Simulation summary

K₂TiO₃ (potassium metatitanate) (Cmce), (0 0 1) facet by DFT (r2SCAN) → surface energy 0.39 J/m^2
Ti₃VC₃N (Pm3̄m) by DFT (r2SCAN) → bulk modulus 287 GPa
Ag₂MgGeSe₄ (1 0 3) (I4̄) by DFT (r2SCAN) → surface energy 0.46 J/m^2
CoIrN₄I₃ (0 1 0) (Cmmm) by PET-MAD, on structures that it relaxed and DFT didn't (remark: on (010), next to Co) → dissociative adsorption barrier of gas-phase H₂ (MLIP, on MLIP-relaxed structures) 0.67 eV, ΔE‡(H₂* dissociation, MLIP//MLIP) 0.73 eV, transition-state energy for H₂ dissociation (MLIP energies and geometries) 0.67 eV, H₂ dissociation final-state energy EFS (adjacent fragments, ML potential energies and geometries) 0.42 eV
Pa₂N₃F (P4₂/mcm), start: r²SCAN by GW (G0W0 from r2SCAN) → computed VBM–CBM gap 2.80 eV
B₅AsP₄ (5 1 0) (C222₁) by r2SCAN+rVV10 → ionisation energy 5.65 eV
LiZn6Al17Te32 (P2) by hybrid DFT (HSE06) → computed VBM–CBM gap 2.29 eV
monoclinic copper(II) oxide by r2SCAN+U+rVV10 → maximum on-site magnetic moment 0.63 μB, magnetization 0.00 T, ferromagnetic stabilization energy relative to the lowest competing magnetic order -44.5 meV per magnetic atom; vs observed: ordered moment = 0.65 μB (for Cu)